| compound | case | functional | remark | quadrupole coupling C_Q of ¹⁷O [MHz] |
|---|---|---|---|---|
| amorphous In-Ga-Zn-O (In:Ga:Zn = 5:1:3) | O atom (bonded to 3 In and 1 Ga at 2.13 to 2.20 Å), melt-quench model no. 4, without defects | r2SCAN with semicore states | such values missed their lab check; a learned potential made the glass | -1.79 |
| amorphous form of In2O3 | O atom (bonded to 3 In at 2.04 to 2.08 Å), melt-quench model no. 3, without defects | HSE06 on r2SCAN geometries | such values missed their lab check; a learned potential made the glass | 5.93 |